Relaxed structures from a DFT study of interstitial C near the interface of SiO2 on the polar faces of 4H-SiC (model 3)

They can include metastable forms and reference structures, such as a clean host or a free molecule. Learned potentials proposed many of the starting structures, and made any amorphous part.

A periodic cell (C92H8O62Si119, charge -1, net moment 1 μB), relaxed in r2SCAN:
281
Lattice="11.0972 0 0 -0.4268 11.089 0 -0.2774 0.1456 26.3739" pbc="T T T"
C 4.124 4.5 0.586
C 3.264 7.487 0.577
C 0.031 0.053 0.735
C 8.02 0.79 0.672
C 5.024 1.528 0.683
C 1.953 2.184 0.734
C 10.123 3.011 0.715
C 7.135 3.771 0.668
C 1.149 5.22 0.726
C 6.307 6.712 0.742
C 5.501 9.648 0.668
C 9.294 5.965 0.787
C 0.325 8.173 0.775
C 8.498 8.992 0.813
C 2.409 10.411 0.828
Si 3.711 2.755 1.216
Si 2.861 5.739 1.249
Si 9.764 1.262 1.264
Si 6.731 2.033 1.299
Si 0.72 3.497 1.32
Si 8.846 4.242 1.316
Si 5.847 4.985 1.292
Si 8.024 7.206 1.326
Si 5.005 7.942 1.287
Si 4.182 10.887 1.271
Si -0.109 6.455 1.355
Si 2.021 8.658 1.362
Si 10.222 9.446 1.393
Si 7.162 10.186 1.369
Si 1.619 0.545 1.605
C 3.716 2.759 3.145
C 9.723 1.272 3.186
C 6.719 2.021 3.186
C 0.741 3.495 3.211
C 8.849 4.232 3.205
C 5.853 4.978 3.179
C 2.879 5.726 3.161
C -0.102 6.454 3.236
C 8.01 7.213 3.212
C 5.003 7.936 3.183
C 2.033 8.66 3.246
C 7.156 10.16 3.234
C 4.162 10.885 3.183
C 10.17 9.42 3.268
C 1.608 0.539 3.393
Si 6.293 0.296 3.839
Si 8.433 2.505 3.826
Si 5.43 3.254 3.807
Si 2.452 3.997 3.814
Si 7.57 5.471 3.826
Si 4.577 6.21 3.82
Si 6.717 8.426 3.839
Si 3.737 9.163 3.848
Si 3.338 1.045 3.869
Si 0.305 1.789 3.892
Si 10.56 4.731 3.85
Si 1.604 6.937 3.86
Si 9.719 7.689 3.867
Si 0.762 9.88 3.93
Si 8.873 10.648 3.861
C 6.296 0.287 5.726
C 8.431 2.504 5.72
C 5.436 3.25 5.704
C 2.456 3.992 5.716
C 10.566 4.73 5.741
C 7.571 5.466 5.72
C 4.58 6.206 5.715
C 6.716 8.416 5.729
C 3.735 9.163 5.74
C 8.865 10.638 5.748
C 3.326 1.038 5.751
C 0.316 1.78 5.767
C 1.604 6.939 5.751
C 9.713 7.682 5.754
C 0.757 9.89 5.798
Si 6.717 2.016 6.34
Si 5.859 4.974 6.344
Si 1.608 0.544 6.386
Si 9.709 1.277 6.372
Si 3.736 2.766 6.359
Si 0.752 3.505 6.376
Si 8.856 4.234 6.35
Si 2.882 5.71 6.369
Si -0.103 6.452 6.385
Si 8.002 7.187 6.365
Si 5.009 7.924 6.364
Si 2.036 8.657 6.398
Si 10.138 9.401 6.397
Si 7.152 10.138 6.358
Si 4.167 10.885 6.37
C 9.714 1.269 8.241
C 6.715 2.012 8.216
C 3.728 2.762 8.236
C 8.862 4.236 8.227
C 5.857 4.972 8.228
C 8.008 7.183 8.246
C 5.005 7.916 8.247
C 7.153 10.125 8.236
C 4.158 10.878 8.243
C 1.605 0.54 8.267
C 0.755 3.502 8.26
C 2.879 5.71 8.257
C -0.1 6.456 8.274
C 2.03 8.655 8.281
C 10.14 9.398 8.276
Si 8 0.77 8.843
Si 7.151 3.744 8.841
Si 4.999 1.524 8.859
Si 2.033 2.268 8.905
Si 10.138 2.998 8.87
Si 4.149 4.477 8.891
Si 1.178 5.225 8.912
Si 9.29 5.957 8.895
Si 6.301 6.696 8.874
Si 3.303 7.423 8.92
Si 0.324 8.178 8.938
Si 8.439 8.898 8.91
Si 5.44 9.641 8.869
Si 2.451 10.384 8.896
Si 10.565 11.123 8.898
C 7.997 0.758 10.701
C 4.988 1.52 10.732
C 10.136 2.989 10.744
C 7.151 3.747 10.703
C 6.307 6.696 10.75
C 5.436 9.633 10.742
C 2.033 2.269 10.804
C 4.14 4.475 10.783
C 1.175 5.228 10.808
C 9.303 5.951 10.785
C 3.295 7.416 10.828
C 8.449 8.884 10.812
C 2.445 10.381 10.777
C -0.531 11.118 10.783
C 0.328 8.186 10.853
Si 6.717 2.013 11.28
Si 5.866 4.97 11.342
Si 1.602 0.532 11.409
Si 9.689 1.257 11.352
Si 0.732 3.502 11.404
Si 8.853 4.22 11.373
Si 5.02 7.909 11.397
Si 7.149 10.126 11.36
Si 4.156 10.872 11.356
Si 3.75 2.758 11.457
Si 2.871 5.688 11.489
Si -0.097 6.457 11.465
Si 8.011 7.141 11.454
Si 2.042 8.677 11.488
Si 10.14 9.417 11.501
C 6.731 2 13.081
C 9.688 1.23 13.206
C 8.866 4.192 13.225
C 5.837 4.969 13.162
C 7.131 10.112 13.211
C 4.16 10.865 13.21
C 1.607 0.556 13.287
C 0.706 3.506 13.279
C 5.028 7.883 13.264
C 3.774 2.754 13.415
C -0.079 6.465 13.37
C 8.01 7.097 13.368
C 2.073 8.702 13.422
C 2.866 5.669 13.462
C 10.141 9.438 13.463
Si 6.284 0.32 13.72
Si 0.255 1.763 13.79
Si 8.422 2.456 13.807
Si 3.351 0.998 13.885
Si 5.615 3.268 13.895
Si 10.505 4.74 13.909
Si 4.638 6.156 13.905
Si 6.743 8.375 13.85
Si 2.384 3.894 14.04
Si 7.498 5.233 13.977
Si 1.624 6.98 14.035
Si 9.697 7.666 14.01
Si 3.854 9.166 13.961
Si 0.792 9.969 14.05
Si 8.766 10.669 13.953
O 6.208 0.475 15.315
O 0.082 1.833 15.4
C 6.862 3.633 15.416
O 3.379 0.835 15.51
C 7.78 2.502 15.525
O 10.289 4.88 15.544
O 4.888 6.06 15.523
H 9.702 7.642 15.492
O 6.734 8.39 15.467
O 8.414 10.901 15.529
O 4.223 9.201 15.577
O 2.036 3.604 15.671
O 1.665 7.176 15.677
O 0.999 10.212 15.697
Si 7.554 0.549 16.313
H 6.432 4.039 16.323
Si 0.979 2.606 16.492
Si 5.628 9.031 16.485
Si 2.381 0.141 16.572
Si 10.557 4.865 17.134
Si 4.775 6.301 17.115
Si 1.839 6.793 17.238
O 6.337 10.279 17.186
O 1.666 1.408 17.317
O -0.032 3.372 17.496
O 3.242 6.089 17.522
O 5.288 7.786 17.508
O 0.695 5.761 17.602
O 8.177 1.117 17.72
O 2.707 10.524 17.805
O 5.532 5.129 17.931
O 9.37 5.511 18.038
O 1.715 7.937 18.375
O 6.979 3.238 18.912
Si 7.65 1.765 19.043
Si 5.718 4.19 19.227
Si 2.583 10.551 19.417
Si 9.611 6.255 19.477
O 10.485 7.638 19.5
O 4.455 3.241 19.62
Si 0.881 8.254 19.729
O 6.569 0.791 19.785
O 3.837 9.639 19.923
O 1.161 9.861 19.878
O 3.088 0.969 20.032
O 8.966 1.919 19.977
O 8.15 6.665 20.016
O 10.346 5.124 20.406
O 6 5.191 20.475
O 5.873 7.881 20.558
Si 3.845 2.223 20.737
Si 6.771 6.565 20.837
Si 4.78 8.974 21.053
O 1.372 7.628 21.158
Si 6.267 0.665 21.367
Si 9 1.818 21.565
O 4.993 1.599 21.704
O 2.887 3.078 21.718
O 5.567 10.206 21.776
Si 10.348 4.551 21.915
O 10.088 0.724 22.05
O 7.563 1.287 22.125
O 9.386 3.271 22.14
O 2.829 5.727 22.096
O 3.807 8.181 22.068
Si 2.477 7.301 22.293
O 7.146 6.451 22.417
O 0.709 4.206 22.485
Si 2.314 4.283 22.615
O 9.712 5.713 22.824
O 8.723 9.646 23.258
Si 8.29 6.046 23.47
Si 9.487 11.066 23.458
O 2.005 7.606 23.856
O -0.134 11.002 24.112
O 2.746 4.189 24.192
O 8.641 7.306 24.402
Si 8.03 8.769 24.43
O 9.031 0.832 24.501
O 7.835 4.896 24.485
O 6.424 8.637 24.504
O 5.321 4.193 24.592
O 7.135 2.436 24.676
O 3.936 9.135 24.69
O 5.942 11.121 24.669
O 4.078 6.43 24.75
Si 3.155 7.746 25.044
Si 3.939 4.843 25.094
Si 7.583 0.996 25.199
Si 6.787 3.897 25.189
Si 5.366 9.69 25.187
Si 0.816 0.389 25.554
O 1.355 1.965 25.687
O 8.497 9.491 25.791
O 1.74 10.547 25.777
H 4.757 1.655 25.958
H 9.874 3.182 25.99
H 0.818 5.361 26.001
H 6.045 6.858 26.021
H 9.056 6.116 26.074
H 0.048 8.328 26.051

A periodic cell (C92H8O62Si119, charge -1, net moment 1 μB), relaxed in r2SCAN:
281
Lattice="11.0972 0 0 -0.4268 11.089 0 -0.2774 0.1456 26.3739" pbc="T T T"
C 4.124 4.497 0.593
C 3.275 7.486 0.574
C 0.04 0.054 0.735
C 8.032 0.79 0.659
C 5.03 1.527 0.685
C 1.96 2.186 0.739
C 10.13 3.014 0.715
C 7.136 3.766 0.667
C 1.155 5.223 0.731
C 6.313 6.71 0.746
C 5.51 9.646 0.663
C 9.299 5.967 0.784
C 0.334 8.174 0.777
C 8.511 8.987 0.809
C 2.417 10.411 0.828
Si 3.717 2.754 1.224
Si 9.772 1.265 1.263
Si 6.738 2.029 1.299
Si 0.727 3.5 1.324
Si 8.849 4.244 1.313
Si 5.85 4.983 1.294
Si 2.867 5.74 1.254
Si 8.03 7.206 1.331
Si 5.013 7.942 1.288
Si 4.19 10.886 1.27
Si -0.103 6.457 1.358
Si 2.03 8.658 1.361
Si 10.23 9.447 1.395
Si 7.174 10.186 1.36
Si 1.627 0.546 1.608
C 9.73 1.278 3.186
C 6.727 2.023 3.186
C 3.723 2.762 3.151
C 0.747 3.5 3.216
C 8.855 4.237 3.204
C 5.859 4.981 3.182
C 2.886 5.731 3.166
C -0.096 6.46 3.239
C 8.017 7.218 3.215
C 5.01 7.941 3.184
C 2.041 8.665 3.246
C 7.165 10.165 3.229
C 4.17 10.889 3.184
C 10.178 9.426 3.27
C 1.616 0.545 3.395
Si 6.301 0.301 3.839
Si 8.439 2.51 3.829
Si 5.437 3.257 3.812
Si 2.459 4.002 3.821
Si 7.577 5.476 3.829
Si 4.584 6.215 3.824
Si 6.724 8.432 3.839
Si 3.346 1.05 3.875
Si 0.312 1.794 3.896
Si 10.565 4.736 3.853
Si 1.612 6.943 3.864
Si 9.727 7.696 3.869
Si 3.745 9.169 3.851
Si 0.77 9.886 3.932
Si 8.881 10.654 3.862
C 6.301 0.298 5.728
C 8.437 2.513 5.724
C 5.443 3.258 5.709
C 2.462 4 5.724
C 10.571 4.739 5.745
C 7.578 5.475 5.723
C 4.588 6.216 5.72
C 6.723 8.428 5.73
C 3.743 9.174 5.744
C 8.871 10.65 5.75
C 3.332 1.048 5.758
C 0.322 1.788 5.772
C 1.613 6.949 5.754
C 9.72 7.694 5.756
C 0.766 9.901 5.8
Si 6.724 2.026 6.349
Si 5.867 4.983 6.35
Si 1.614 0.553 6.394
Si 9.714 1.288 6.379
Si 3.744 2.775 6.369
Si 0.756 3.514 6.382
Si 8.862 4.243 6.357
Si 2.89 5.719 6.375
Si -0.095 6.463 6.386
Si 8.008 7.199 6.366
Si 5.017 7.935 6.367
Si 2.044 8.669 6.403
Si 10.148 9.415 6.398
Si 7.156 10.152 6.36
Si 4.174 10.896 6.378
C 9.718 1.285 8.249
C 6.722 2.025 8.227
C 3.737 2.775 8.25
C 8.867 4.248 8.235
C 5.865 4.982 8.233
C 8.014 7.201 8.247
C 7.155 10.146 8.236
C 1.61 0.554 8.278
C 0.758 3.514 8.267
C 2.887 5.721 8.263
C -0.09 6.472 8.271
C 5.012 7.93 8.251
C 2.038 8.673 8.286
C 10.151 9.419 8.276
C 4.165 10.893 8.254
Si 10.994 0.057 8.913
Si 8.007 0.787 8.859
Si 5.01 1.537 8.879
Si 2.037 2.282 8.911
Si 10.14 3.01 8.886
Si 7.156 3.755 8.857
Si 4.161 4.491 8.904
Si 1.183 5.238 8.914
Si 9.299 5.972 8.889
Si 6.306 6.705 8.876
Si 3.307 7.437 8.921
Si 0.33 8.195 8.937
Si 8.447 8.927 8.896
Si 5.447 9.656 8.877
Si 2.46 10.401 8.91
C 7.999 0.779 10.719
C 7.158 3.758 10.723
C -0.107 0.063 10.805
C 5 1.535 10.757
C 2.034 2.287 10.806
C 10.133 3.005 10.765
C 4.156 4.492 10.8
C 1.177 5.241 10.808
C 9.313 5.976 10.772
C 6.313 6.706 10.751
C 3.297 7.431 10.826
C 8.46 8.929 10.782
C 5.444 9.648 10.754
C 2.455 10.403 10.8
C 0.336 8.207 10.851
Si 6.728 2.029 11.329
Si 1.602 0.557 11.424
Si 9.671 1.286 11.411
Si 0.731 3.516 11.411
Si 8.855 4.247 11.383
Si 5.887 4.978 11.382
Si 8.027 7.194 11.391
Si 5.022 7.918 11.389
Si 7.158 10.149 11.366
Si 4.174 10.89 11.386
Si 3.746 2.773 11.459
Si 2.873 5.701 11.486
Si -0.091 6.476 11.462
Si 2.047 8.693 11.491
Si 10.15 9.444 11.49
C 6.716 2.012 13.134
C 8.857 4.259 13.232
C 5.876 4.971 13.225
C 7.142 10.129 13.229
C 1.602 0.582 13.304
C 9.635 1.28 13.295
C 0.694 3.522 13.286
C 8.038 7.206 13.254
C 5.024 7.888 13.254
C 4.186 10.882 13.261
C 3.741 2.769 13.392
C 2.861 5.678 13.44
C -0.073 6.489 13.374
C 2.077 8.715 13.429
C 10.163 9.468 13.448
Si 6.322 0.333 13.775
Si 0.234 1.789 13.819
Si 6.738 8.387 13.81
Si 3.348 1.02 13.893
Si 8.318 2.574 13.937
Si 5.529 3.24 13.92
Si 10.502 4.763 13.908
Si 7.572 5.466 13.905
Si 4.631 6.149 13.9
Si 2.373 3.909 14.032
Si 1.638 6.988 14.043
Si 9.705 7.705 13.975
Si 3.853 9.164 13.96
Si 8.785 10.665 13.964
Si 0.803 9.992 14.052
O 6.409 0.396 15.399
O 0.08 1.856 15.435
O 6.695 8.273 15.436
O 3.409 0.845 15.518
O 10.307 4.859 15.545
O 4.778 6.065 15.515
H 9.643 7.656 15.456
C 7.543 3.138 15.621
C 6.224 3.389 15.606
O 4.212 9.15 15.592
O 8.478 10.665 15.601
O 2.04 3.622 15.667
O 1.727 7.156 15.689
O 1.012 10.234 15.702
Si 7.13 11.051 16.445
Si 1.002 2.631 16.507
H 8.182 3.369 16.474
Si 5.546 8.752 16.481
Si 2.401 0.16 16.576
Si 10.537 4.87 17.134
Si 4.717 6.081 17.114
Si 1.867 6.731 17.246
O 1.692 1.427 17.325
O 6.342 9.904 17.303
O 7.967 1.097 17.497
O -0.002 3.398 17.522
O 3.181 5.862 17.531
O 5.181 7.585 17.53
O 0.615 5.835 17.598
O 2.732 10.528 17.799
O 5.555 5.028 17.968
O 9.335 5.482 18.042
O 1.827 7.866 18.407
Si 7.612 1.636 18.948
O 7.057 3.148 18.988
Si 5.773 4.096 19.244
O 10.511 7.65 19.438
Si 2.599 10.524 19.41
Si 9.635 6.265 19.453
O 4.506 3.164 19.65
O 6.536 0.663 19.695
Si 0.917 8.22 19.709
O 8.999 1.6 19.794
O 1.173 9.83 19.839
O 3.846 9.602 19.912
O 8.188 6.673 20.027
O 3.087 0.93 20.053
O 10.425 5.173 20.379
O 6.084 5.106 20.484
O 5.856 7.797 20.505
Si 3.874 2.163 20.761
Si 6.794 6.516 20.818
Si 4.787 8.9 21.024
O 1.364 7.617 21.163
Si 6.29 0.568 21.301
Si 9.049 1.687 21.394
O 5.031 1.499 21.689
O 5.612 10.115 21.739
O 2.944 3.031 21.759
O 9.403 3.185 21.849
Si 10.362 4.482 21.833
O 10.139 0.665 22.006
O 7.611 1.205 21.997
O 3.815 8.121 22.048
O 2.791 5.686 22.09
Si 2.47 7.266 22.289
O 0.703 4.108 22.442
O 7.152 6.452 22.405
Si 2.305 4.234 22.617
O 9.675 5.553 22.813
O 8.747 9.635 23.252
Si 9.508 11.057 23.439
Si 8.288 6.012 23.452
O 2.018 7.59 23.854
O -0.12 11.012 24.108
O 2.714 4.18 24.204
O 8.706 7.286 24.341
Si 8.072 8.742 24.421
O 9.04 0.832 24.463
O 7.776 4.922 24.503
O 6.465 8.612 24.522
O 5.287 4.131 24.6
O 7.153 2.433 24.655
O 4.084 6.403 24.747
O 3.97 9.108 24.674
O 5.969 11.101 24.653
Si 3.173 7.729 25.039
Si 3.922 4.82 25.099
Si 7.599 0.992 25.181
Si 6.766 3.88 25.19
Si 5.395 9.671 25.182
Si 0.826 0.391 25.555
O 1.365 1.966 25.691
O 8.541 9.457 25.786
O 1.751 10.548 25.776
H 4.76 1.656 25.96
H 9.885 3.185 25.991
H 0.824 5.363 26.006
H 6.054 6.853 26.025
H 9.06 6.126 26.07
H 0.055 8.329 26.053

A periodic cell (C92H8O62Si119, charge -1, net moment 1 μB), relaxed in r2SCAN:
281
Lattice="11.0972 0 0 -0.4268 11.089 0 -0.2774 0.1456 26.3739" pbc="T T T"
C 4.121 4.501 0.594
C 3.27 7.487 0.572
C 0.035 0.057 0.732
C 8.027 0.793 0.658
C 5.025 1.53 0.684
C 1.956 2.188 0.736
C 10.126 3.016 0.713
C 7.131 3.769 0.665
C 1.152 5.225 0.729
C 6.309 6.713 0.743
C 5.505 9.649 0.661
C 9.295 5.97 0.781
C 0.329 8.176 0.775
C 8.506 8.991 0.808
C 2.411 10.413 0.824
Si 3.713 2.756 1.223
Si 9.768 1.267 1.26
Si 6.734 2.032 1.298
Si 0.723 3.502 1.322
Si 8.845 4.246 1.31
Si 5.847 4.986 1.294
Si 2.863 5.743 1.254
Si 8.027 7.208 1.328
Si 5.009 7.944 1.286
Si 4.185 10.888 1.268
Si -0.107 6.459 1.356
Si 2.026 8.66 1.358
Si 10.226 9.45 1.393
Si 7.169 10.189 1.359
Si 1.622 0.548 1.604
C 9.727 1.279 3.183
C 6.724 2.025 3.184
C 3.72 2.764 3.15
C 0.745 3.501 3.214
C 8.852 4.239 3.201
C 5.857 4.984 3.181
C 2.883 5.732 3.164
C -0.098 6.461 3.237
C 8.014 7.219 3.213
C 5.008 7.943 3.182
C 2.039 8.667 3.244
C 7.162 10.167 3.227
C 4.167 10.891 3.182
C 10.175 9.428 3.267
C 1.613 0.546 3.393
Si 6.298 0.302 3.837
Si 8.437 2.512 3.826
Si 5.435 3.259 3.81
Si 2.457 4.003 3.818
Si 7.575 5.478 3.827
Si 4.582 6.217 3.822
Si 6.721 8.434 3.837
Si 3.742 9.171 3.849
Si 3.343 1.051 3.873
Si 0.309 1.795 3.894
Si 10.562 4.738 3.85
Si 1.61 6.945 3.861
Si 9.724 7.697 3.867
Si 0.768 9.888 3.93
Si 8.878 10.656 3.86
C 6.3 0.299 5.726
C 8.436 2.513 5.722
C 5.442 3.259 5.707
C 2.462 4.001 5.721
C 10.57 4.74 5.741
C 7.577 5.476 5.721
C 4.588 6.217 5.718
C 6.722 8.429 5.728
C 3.742 9.174 5.742
C 8.87 10.65 5.748
C 3.331 1.048 5.757
C 0.32 1.788 5.77
C 1.612 6.949 5.752
C 9.719 7.694 5.754
C 0.764 9.901 5.797
Si 6.723 2.026 6.347
Si 5.867 4.984 6.348
Si 1.614 0.553 6.392
Si 9.713 1.288 6.377
Si 3.743 2.777 6.367
Si 0.755 3.515 6.379
Si 8.861 4.243 6.354
Si 2.89 5.72 6.373
Si -0.096 6.464 6.382
Si 8.007 7.2 6.364
Si 5.016 7.936 6.366
Si 2.043 8.669 6.4
Si 10.146 9.416 6.395
Si 7.155 10.153 6.359
Si 4.173 10.896 6.376
C 9.717 1.284 8.249
C 6.721 2.025 8.226
C 3.737 2.775 8.246
C 8.867 4.247 8.232
C 5.866 4.983 8.231
C 8.013 7.202 8.244
C 7.155 10.146 8.237
C 1.611 0.552 8.275
C 0.758 3.514 8.262
C 2.889 5.721 8.261
C -0.089 6.472 8.267
C 5.013 7.93 8.251
C 2.039 8.673 8.283
C 10.151 9.42 8.273
C 4.167 10.891 8.252
Si 10.995 0.057 8.911
Si 8.005 0.787 8.86
Si 5.008 1.536 8.876
Si 2.039 2.282 8.908
Si 10.141 3.01 8.881
Si 7.155 3.755 8.855
Si 4.163 4.491 8.904
Si 1.185 5.237 8.91
Si 9.3 5.973 8.882
Si 6.306 6.704 8.876
Si 3.309 7.436 8.921
Si 0.332 8.196 8.932
Si 8.448 8.926 8.894
Si 5.448 9.655 8.879
Si 2.462 10.4 8.908
C 7.999 0.777 10.725
C 7.16 3.756 10.72
C -0.105 0.064 10.806
C 5 1.533 10.751
C 2.038 2.285 10.799
C 10.138 3.003 10.76
C 4.161 4.491 10.802
C 1.182 5.24 10.803
C 9.315 5.978 10.761
C 6.315 6.703 10.753
C 3.299 7.429 10.826
C 0.339 8.209 10.844
C 8.463 8.928 10.781
C 5.446 9.644 10.758
C 2.46 10.4 10.797
Si 6.725 2.028 11.326
Si 1.609 0.556 11.42
Si 9.676 1.286 11.407
Si 0.738 3.514 11.405
Si 8.863 4.25 11.368
Si 5.893 4.973 11.389
Si -0.087 6.478 11.45
Si 8.031 7.193 11.389
Si 5.024 7.911 11.394
Si 7.16 10.145 11.369
Si 4.177 10.889 11.386
Si 3.751 2.77 11.462
Si 2.877 5.698 11.486
Si 2.051 8.692 11.488
Si 10.154 9.443 11.487
C 6.733 2.004 13.13
C 8.882 4.263 13.211
C 5.896 4.958 13.235
C 7.148 10.122 13.234
C 1.613 0.578 13.298
C 9.65 1.277 13.298
C 0.709 3.518 13.277
C -0.064 6.493 13.35
C 8.048 7.202 13.251
C 5.029 7.873 13.264
C 4.194 10.877 13.263
C 3.759 2.763 13.39
C 2.869 5.673 13.445
C 2.082 8.712 13.427
C 10.169 9.467 13.446
Si 6.329 0.328 13.778
Si 0.253 1.787 13.816
Si 6.745 8.375 13.813
Si 3.358 1.018 13.894
Si 8.363 2.576 13.886
Si 10.523 4.767 13.892
Si 7.599 5.458 13.902
Si 4.641 6.127 13.912
Si 5.576 3.22 13.957
Si 2.386 3.901 14.028
Si 1.635 6.984 14.035
Si 9.717 7.702 13.967
Si 3.857 9.158 13.958
Si 8.792 10.661 13.97
Si 0.81 9.992 14.05
O 6.417 0.388 15.403
O 0.11 1.842 15.427
H 9.658 7.652 15.447
O 6.691 8.245 15.44
O 3.416 0.841 15.522
O 10.379 4.91 15.517
O 4.786 5.96 15.536
C 7.843 3.091 15.585
C 6.511 3.311 15.622
O 4.21 9.137 15.592
O 8.482 10.666 15.606
O 2.062 3.615 15.665
O 1.684 7.154 15.682
O 1.014 10.236 15.7
Si 1.006 2.637 16.504
H 6.035 3.741 16.488
Si 5.546 8.744 16.478
Si 7.135 11.046 16.455
Si 2.397 0.165 16.579
Si 10.474 4.844 17.115
Si 4.649 6.093 17.129
Si 1.785 6.734 17.243
O 1.702 1.438 17.329
O 6.344 9.887 17.302
O 7.951 1.072 17.528
O -0.007 3.396 17.509
O 3.115 5.887 17.529
O 5.159 7.578 17.526
O 0.543 5.835 17.611
O 2.714 10.528 17.809
O 5.445 4.988 17.97
O 9.284 5.465 18.039
O 1.765 7.88 18.392
Si 7.584 1.657 18.952
O 6.98 3.154 18.976
Si 5.71 4.1 19.279
Si 9.61 6.244 19.445
Si 2.567 10.517 19.42
O 10.474 7.639 19.459
O 6.513 0.679 19.711
O 4.446 3.171 19.69
Si 0.879 8.217 19.714
O 8.962 1.661 19.812
O 1.14 9.827 19.849
O 3.815 9.595 19.921
O 8.165 6.651 20.033
O 3.055 0.919 20.075
O 10.4 5.149 20.372
O 6.03 5.133 20.485
O 5.848 7.817 20.501
Si 3.83 2.151 20.794
Si 6.772 6.529 20.824
Si 4.767 8.905 21.029
O 1.352 7.609 21.158
Si 6.265 0.576 21.314
Si 9.017 1.708 21.413
O 5.002 1.499 21.71
O 5.583 10.122 21.747
O 2.897 3.009 21.796
Si 10.336 4.49 21.841
O 9.37 3.199 21.896
O 10.113 0.678 22.002
O 7.584 1.211 22.014
O 3.807 8.105 22.048
O 2.772 5.675 22.093
Si 2.456 7.258 22.287
O 7.122 6.458 22.411
O 0.672 4.121 22.466
Si 2.275 4.233 22.637
O 9.654 5.587 22.796
O 8.741 9.641 23.25
Si 9.498 11.066 23.434
Si 8.268 6.023 23.45
O 2.009 7.588 23.853
O -0.128 11.024 24.101
O 2.696 4.189 24.22
O 8.685 7.292 24.345
Si 8.061 8.752 24.42
O 9.031 0.835 24.464
O 7.769 4.923 24.496
O 6.454 8.622 24.516
O 5.277 4.134 24.598
O 7.144 2.437 24.655
O 4.08 6.407 24.745
O 3.959 9.112 24.672
O 5.957 11.108 24.654
Si 3.166 7.731 25.036
Si 3.915 4.825 25.102
Si 7.59 0.996 25.18
Si 6.758 3.884 25.187
Si 5.383 9.677 25.18
Si 0.82 0.395 25.55
O 1.361 1.969 25.689
O 8.533 9.465 25.784
O 1.744 10.55 25.772
H 4.756 1.659 25.959
H 9.881 3.187 25.988
H 0.821 5.365 26.004
H 6.05 6.855 26.022
H 9.057 6.128 26.068
H 0.05 8.331 26.051
